Simulation summary

- Ti2ZrMoSe6S2 (C2, #5): HSE06 density of states within about 0.4 eV of the Fermi energy 0.186 states/eV per atom, near-E_F spin polarization 72.00 %, maximum local spin moment 1.645 μ_B
- Hf6C3O2 (C2/m): MACE-MPA-0 (machine-learned potential) volume per atom 13 Å^3/atom
- TaSi2 (tantalum disilicide) (P3_212, #153), Sb-for-Ta substitution, 1 out of 9: SCAN density of states within about 0.4 eV of the Fermi energy 0.294 states/eV per atom
- Na2AgTlF6 (R3), In substituting for Tl, 1 in 4: mBEEF (remark: doubtful: it includes the strain energy of another functional's geometry) substitution energy -3.2 eV
- RhSn4 (I4_1/acd, #142), (001) surface plane, film thickness 17.4 Å: WC (remark: doubtful) density of states within about 0.2 eV of the Fermi energy 0.295 states/eV per atom
- Mo4S7Te (P3m1, #156), neutral missing Mo atom (site 3 of 4), 36-atom simulation cell, with respect to the elemental phases: SOGGA11 (remark: doubtful: it includes the strain energy of another functional's geometry) energy of formation 6.7 eV
- LiNbO3-type zinc metatitanate, Ca-for-Zn substitution, 1 out of 8: PBE0 calculated largest energy gap near the Fermi level 5.215 eV, calculated E_LUMO − E_HOMO 5.215 eV [measured: undoped ZnTiO3 (R-3): band gap 3.1 eV]
- NaAuSe2 (P21/c), (010) surface, 12.5 Å film: PBEsol VBM depth below vacuum 4.6 eV